Computed values

| Formula | Space group | System | Functional | Result | experimental value |
|---|---|---|---|---|---|
| rhombohedral CdMn$_{2}$ZnTe$_{4}$ | R3m, rhombohedral | - | SevenNet-l3i5 (machine-learned potential) | formation energy -0.29 eV/atom | - |
| triclinic ordered BeSe$_{0.75}$S$_{1.25}$ | P1, triclinic | - | LDA | formation energy -0.48 eV/atom | - |
| orthorhombic InSe | Pnnm, orthorhombic | initialized in the P21/c phase | r2SCAN | calculated smallest direct gap 1.474 eV | InSe (rhombohedral, R3m): smallest direct gap = 1.35 eV |
| epsilon-Ag$_{3}$Sn | - | +1.6% equibiaxial strain in (001), other strain components zero | PBEsol | mean distance to the nearest neighbour 2.928 Å; shortest distance from Ag to its first shell of neighbours 2.921 Å; longest distance from Ag to its first shell of neighbours 3.023 Å | - |
| monoclinic NiNbO$_{2}$S$_{2}$ | Pm, monoclinic | pressure: 8 GPa | PBEsol | lattice constant a 4.809 Å; lattice constant b 3.344 Å; lattice constant c 4.794 Å; density 5.338 g/cm³; mean distance to the nearest neighbour 1.970 Å; mean distance from the Ni site to its 6 nearest neighbours 2.110 Å | - |
| monoclinic MoSSe | Cm, monoclinic | under biaxial strain of -3.6% in the (100) plane | PBE+D3(BJ) | longest distance from Mo to its first shell of neighbours 2.511 Å; strain normal to the (100) plane 1.462 % | - |
| cubic CsAu | Pm$\bar{3}$m, cubic | -2.25% strain applied along the [111] axis | PBEsol | hole mass (harmonic mean over directions) 0.100 m_e | - |
| tetragonal NaBiRu$_{2}$O$_{6}$ | P4/mmm, tetragonal | - | MACE-MPA-0 (machine-learned potential) | elastic constant C44 39.16 GPa; Poisson's ratio (Hill average) 0.372; longitudinal speed of sound in a polycrystal 5.590 km/s; transverse speed of sound in a polycrystal 2.521 km/s; elastic Debye temperature 366.0 K | - |
| cubic Al$_{4}$PN$_{3}$ | P$\bar{4}$3m, cubic | - | MACE-MPA-0 (machine-learned potential) | shear modulus (Hill average) 70.92 GPa; Young's modulus (Hill average) 184.2 GPa; elastic constant C11 207.6 GPa; elastic constant C12 125.2 GPa; elastic constant C44 102.0 GPa; Poisson's ratio (Hill average) 0.299 | - |
| SrCaSn2O6 | Fm-3m | - | HSE06 | calculated band gap 3.39 eV | - |
| cubic MgNi$_{2}$In | Fm$\bar{3}$m, cubic | at the lattice parameters of MgAg$_{2}$In | r2SCAN | net magnetic moment 0.26 μB/atom | - |
| tetragonal ordered ZnS$_{0.5}$Se$_{0.5}$ | P$\bar{4}$m2, tetragonal | under biaxial strain of +1.5% in the (001) plane | PBE | lowest optical phonon at the zone centre (negative if imaginary) 83.35 cm⁻¹ | - |